Within r²SCAN with HSE06 band edges, crystalline Ni3Ta on amorphous Al2O3 with 7 O/nm² between them (remark: a learned potential made the glass; doubtful) is found to have a Schottky barrier height for holes of 3.102 eV.